Computed values

Crystal, Space group, Case, Theory, Remark, m_e* [m0]
TiCu2LiNaSe4, No. 111, -, LDA, -, 1.24
Ge2SSe, No. 11, -, LDA, -, 0.24
yttrium lutetium oxide YLuO3, No. 161, -, mBJ, -, 2.00
In2TeSe, No. 160, "free-standing 2D crystal, 1 monolayer", r2SCAN+D3(BJ), -, 0.19
titanium platinum nickel germanide Ti3Pt2NiGe3, No. 119, -, PBE, doubtful, 2.99
scandium aluminum gallium arsenide Sc2AlGa3As6, No. 157, -, r²SCAN, -, 0.10
SnHfGe2Si2N8, No. 6, -, GLLB-SC, -, 0.33
BiAgCs2I4Br2, No. 139, -, PBEsol, -, 0.22
Ti2N2O, No. 36, -, PBEsol+U, -, 0.90
cadmium indium gallium selenide CdInGaSe4, No. 82, -, r²SCAN, -, 0.15
BN, No. 187, "free-standing 2D crystal, 1 monolayer", rev-vdW-DF2, -, 0.96
Zn4S3Te, No. 156, -, PBEsol, doubtful: the gap is so narrow that the bands may be inverted, 0.12
AgKCsSbCl6, No. 216, -, PBEsol, -, 0.35
otavite (CdCO3), No. 167, -, mBJ, -, 0.66
SnTiZrHfS8, -, free-standing 2D crystal, GLLB-SC, -, 0.44
Bi3SbTe6, No. 6, "free-standing 2D crystal, 2 monolayers", r2SCAN+D3(BJ), -, 0.10
Zn8Se2TeS5, No. 6, -, PBE, -, 0.14
Mo3WTe2S6, No. 6, -, rev-vdW-DF2, doubtful, 0.63
SnCaGeO5, No. 15, -, PBEsol, -, 0.34
Hf3S5Se, No. 146, -, PBE+D3(BJ), -, 0.53
Al2Ga4P3Sb2As, No. 8, -, SCAN, -, 0.08
WSSe, No. 160, -, optB86b-vdW, -, 0.49
AlIn2PAs2, No. 8, -, PBE, -, 0.04
Ca3BaF4Cl4, No. 107, -, WC, -, 0.68